Simulation summary

PBEsol on HSE06 geometries gives Mn on Ga's site next to O on N's site in wurtzite GaN in P63mc (charge 0, spin 5/2, about Cs symmetry, nucleus: Ga with 4 N at 1.91 to 1.97 Å, 3.19 Å from the atom with the most spin, mean of 2 alike) a nuclear quadrupole coupling constant (NQCC) of gallium-69 of -7.59 MHz and a net unpaired spin inside the atomic Voronoi polyhedron of 0.011 electrons.